We ran DFT-r2SCAN on monoclinic ordered Sn0.375Si0.125Ge0.5 (Cm, monoclinic) ((001) plane strained biaxially by +0.5%) and found that its energy relative to the unstrained cell is 0.443 meV/atom and its mean in-plane stress, positive in tension is 0.541 GPa.
We ran PET-MAD-S 1.6 (machine-learned potential) on tetragonal aluminium tantalate (AlTaO4) (I-4m2, tetragonal) (-3% (001) biaxial strain, out-of-plane dimension fixed) and found that its energy relative to the unstrained cell is 37.59 meV/atom and its mean in-plane stress, positive in tension is -19.10 GPa.
When trigonal Be2CdHgS4 (P3m1, trigonal) (uniaxial strain ε = -0.75% along [0001]) is calculated with DFT-PBEsol, the energy relative to the unstrained cell is 0.447 meV/atom and the uniaxial stress, positive in tension is -0.987 GPa.
We ran GFN1-xTB (tight binding) on monoclinic AlGa5N6 (Cm, monoclinic) ((001) plane strained biaxially by -1.2%) and found that its energy relative to the unstrained cell is 2.043 meV/atom and its mean in-plane stress, positive in tension is -2.143 GPa.
When monoclinic Al3Cd2InO8 (Cm, monoclinic) ((001) plane strained biaxially by +3%) is calculated with MACE-MPA-0 (machine-learned potential), the energy relative to the unstrained cell is 14.09 meV/atom and the mean in-plane stress, positive in tension is 6.247 GPa.
When Nb3VC2 (P3m1) (+3.6% shear strain between [0001] and [11-20]) is calculated with PET-OMat-S (machine-learned potential), the energy relative to the unstrained cell is 3.043 meV/atom and the shear stress is 2.073 GPa.
When AgInSTe (I212121) (-0.75% uniaxial strain along [010]) is calculated with DFT-PBEsol, the energy relative to the unstrained cell is 0.125 meV/atom and the uniaxial stress, positive in tension is -0.182 GPa.
When colquiriite lithium calcium hexafluoroaluminate (+2% (0001) biaxial strain, out-of-plane dimension fixed) is calculated with DFT-PBE, the energy relative to the unstrained cell is 3.212 meV/atom and the mean in-plane stress, positive in tension is 2.783 GPa.
We ran PET-MAD-S 1.6 (machine-learned potential) on orthorhombic ordered Ta0.5Nb0.5P (Imm2, orthorhombic) ((001) plane strained biaxially by +2%) and found that its energy relative to the unstrained cell is 12.13 meV/atom and its mean in-plane stress, positive in tension is 6.029 GPa.
We ran DFT-PBE on orthorhombic Ag5CuSn2 (Pmm2, orthorhombic) ((100) plane strained biaxially by -3%) (remark: doubtful) and found that its energy relative to the unstrained cell is 11.58 meV/atom.
When half-Heusler PtSnTi (F-43m, cubic) ((001) plane strained biaxially by -1.5%) is calculated with DFT-r2SCAN, the energy relative to the unstrained cell is 6.386 meV/atom and the mean in-plane stress, positive in tension is -3.205 GPa.
When trigonal BiSbTe (P3m1, trigonal) (uniaxial strain ε = +1.5% along [1-100]) is calculated with DFT-PBEsol (remark: doubtful), the energy relative to the unstrained cell is 0.705 meV/atom.
We ran rigid-ion Morse (force field) on orthorhombic Ca2O3Zn (Immm, orthorhombic) ((001) plane strained biaxially by +2.4%) and found that its energy relative to the unstrained cell is 9.967 meV/atom and its mean in-plane stress, positive in tension is 5.260 GPa.
We ran MACE-MPA-0 (machine-learned potential) on titania (anatase) ((001) plane strained biaxially by -1.2%) and found that its energy relative to the unstrained cell is 2.539 meV/atom and its mean in-plane stress, positive in tension is -2.780 GPa.
When rhombohedral Cd3Ga2O6 (R3m, rhombohedral) (uniaxial strain ε = -1.5% along [11-20]) is calculated with MACE-MPA-0 (machine-learned potential), the energy relative to the unstrained cell is 0.416 meV/atom and the uniaxial stress, positive in tension is -0.654 GPa.
We ran DFT-r2SCAN on orthorhombic GeO6Si2 (C222, orthorhombic) ((001) plane strained biaxially by -0.8%) and found that its energy relative to the unstrained cell is 0.727 meV/atom and its mean in-plane stress, positive in tension is -1.005 GPa.